* an extra In atom in amorphous W39Si23N38, relaxed from the largest voids, mean over sites: r2SCAN (remark: a learned potential made the glass) atoms-in-molecules (AIM) charge on In in its relaxed site 0.84 e, Bader volume of In at rest 17.1 Å³, m_In at the local minimum 0 μB, first-neighbour distance of the In atom at its local energy minimum 2.21 Å
* reaction MoH(Cp)* → MoH* + (Cp)* on Mo/Si-terminated tetragonal MoSi2(110): harmonic transition-state theory on optB88-vdW//rev-vdW-DF2 (remark: the same calculation in rev-vdW-DF2 missed its lab check on barriers; the saddle has no imaginary mode on a rigid slab) base-10 logarithm of the forward reaction rate constant in s⁻¹ at 200 °C -14.0, base-10 logarithm of the forward reaction rate constant in s⁻¹ at 300 °C -9.1, base-10 logarithm of the forward reaction rate constant in s⁻¹ at 400 °C -5.7, log10 of the reverse rate constant in s⁻¹ at 300 °C, per site at unit coverages 10.8
* α-cristobalite SiO2(101) surface with 2.4 OSi(CH3)3 and 2.4 OH groups per nm², C atom (in a molecule with no bond to the surface; bonded to 2 H and 2 C; one of 2 alike) of intact adsorbed BuPO3H2, surface concentration Γ = 0.61 nm⁻²: r²SCAN on r²SCAN+rVV10 geometries (remark: one of several forms of this termination) atoms-in-molecules (AIM) charge on C in the ground state 0.03 e, final-state partial charge on C from Bader analysis, including the charge of the core hole -1.07 e, increase in the adsorbate's Bader electron population with the core hole (an overestimate of the charge transfer) 0.05, range of initial-state C 1s core-level shifts among like atoms (max − min) 0.11 eV
* gaseous LaH(OMe)2, name: hydridodimethoxolanthanum: binary-encounter-Bethe (BEB) theory on G0W0 levels//ωB97X-D3(BJ) (remark: not checked against measurements) k_iz (Maxwellian, T_e = 2 eV) 8.9e-16 m³/s, k_iz (Maxwellian, T_e = 3 eV) 5.6e-15 m³/s, k_iz (Maxwellian, T_e = 5 eV) 2.9e-14 m³/s, k_iz (Maxwellian, T_e = 10 eV) 1.3e-13 m³/s
* CH3OH* + Cl* → CH3O* + HCl* over Rh(211) at an Cl precoverage of 5.6 per nm², supercell area of 1.07 nm²: rev-vdW-DF2 O-H separation at the saddle point for the dissociating bond 2.36 Å, H-Cl bond length in the transition state (forming bond) 1.32 Å, modulus of the imaginary harmonic frequency of the transition structure on a rigid slab 307 cm-1, Bader charge on the adsorbate in the transition state (net) -0.28 e, ΔE_ZPE‡ for the forward reaction -0.12 eV
* gas-phase protolysis TiCpCl3 + HCl → TiCl4 + CpH: transition-state theory with Eckart tunneling on r²SCAN-D4//ωB97X-D3(BJ) (remark: the same calculation in ωB97M-V missed its lab check on rates) log₁₀ of the second-order rate constant (cm³ molecule⁻¹ s⁻¹) in the infinite-pressure limit at 100 °C -30.2, log₁₀ of the second-order rate constant (cm³ molecule⁻¹ s⁻¹) in the infinite-pressure limit at 200 °C -26.8, log₁₀ of the second-order rate constant (cm³ molecule⁻¹ s⁻¹) in the infinite-pressure limit at 300 °C -24.5, log₁₀ of the second-order rate constant (cm³ molecule⁻¹ s⁻¹) in the infinite-pressure limit at 400 °C -22.9
* In2O3 with an amorphous structure, O atom (of those within 4 Å) whose 1s level changes most at an O vacancy (charge +2): LAK with a full core hole on r²SCAN geometries (remark: such values missed their lab check; a learned potential made the glass; some sites aren't minima in HSE06; some sites include a lasting rearrangement of the glass) ΔE_onset at the O K absorption edge (same atom, with defect minus without), mean over 29 sites -0.23 eV, edge-onset shift ΔE in the O K-edge absorption spectrum versus the same atom in the defect-free host, lowest of 29 sites -0.85 eV, chemical shift of the O K absorption edge onset relative to the same atom with no defect (top of the range over 29 sites) 0.22 eV, SD (1σ) of the shift in O K-edge XANES onset energy over 29 sites 0.29 eV, ΔE_onset(O K-edge), defect minus pristine at the same atom, mean of 17 sites bonded to 3 In -0.22 eV, ΔE_onset(O K-edge), defect minus pristine at the same atom, mean of 11 sites bonded to 4 In -0.27 eV
* ZnInGaO4 (space group R3m), substitutional vanadium impurity at the Zn site, ordered structure, charge state +3, phonon-carrier scattering neglected, directionally averaged: HSE06 (partly with r²SCAN force constants) + T-matrix and Boltzmann transport (remark: the same calculation in r2SCAN missed its lab check on dopants that give free carriers; the defect's scattering is probably a little low; the real, disordered material conducts heat much less well) defect density required to reduce the lattice thermal conductivity by 10% at 300 K 1.7e+19 cm⁻³, defect density required to reduce the lattice thermal conductivity by 50% at 300 K 3.9e+20 cm⁻³
* bare GaN(10-10), C atom (bonded to 3 H and Pt; C-Pt 2.04 Å; one of 2 alike) of intact adsorbed Pt(MeCp)Me3, coverage 1.01 per nm²: r²SCAN ΔSCF on r²SCAN+rVV10 geometries (remark: not checked against measurements; partly dissociated, with a bond stretched by over 18%; at best metastable, as a reacted form is lower) core-level C 1s binding-energy shift (relative to C bonded to 3 H and Pt in gaseous Pt(MeCp)Me3) -0.32 eV, initial-state part of the C 1s shift (relative to C bonded to 3 H and Pt in gaseous Pt(MeCp)Me3) 0.92 eV, final-state (screening) part of the C 1s shift (relative to C bonded to 3 H and Pt in gaseous Pt(MeCp)Me3) -1.24 eV
* SiH2Cl2/iPr-dad-covered CoSi2(111) (Si-terminated, 0.7 iPr-dad/nm²), 1.49 nm² cell, iPr-dad: 1,4-diisopropyl-1,4-diazabutadiene: r²SCAN+rVV10//rev-vdW-DF2 (remark: the same calculation in rev-vdW-DF2 missed its lab check on clean surfaces; the clean surface's cell may differ in width) adsorption energy penalty vs. the clean surface (positive = weaker binding) -0.08 eV
* Ca/W co-doped tetragonal HfO2 (P42/nmc) with 6.25% Ca and 6.25% W on the cation sites, fully relaxed, single Hf28Ca2W2O64 SQS: HSE06 (remark: not checked against measurements; the tetragonal cell is distorted, and is tetragonal only on average) calculated band-gap energy (counting any defect levels) 4.54 eV
* MgO (space group Fm-3m), Ti(Mg)–H(i), charge +1, C3v symmetry, local vibrational mode: the highest of 2, mainly a stretch of Ti-H: r2SCAN change in harmonic wavenumber upon deuteration at the defect's H site -604.5 cm-1, harmonic H/D frequency ratio with the defect's H replaced by D 1.397